Calculated properties

With r²SCAN, we obtain for fcc Rh Σ5 (210)[001] symmetric tilt grain boundary with N segregant (interstitial dopant, areal concentration 3.1×10¹⁸ m⁻²) a min. N-Rh interatomic distance, d_min of 2.01 Å, a net Bader charge of the N solute atom of -0.89 e and an extra boundary-normal displacement of the grains compared with the clean boundary (positive = expansion) of 0.16 Å.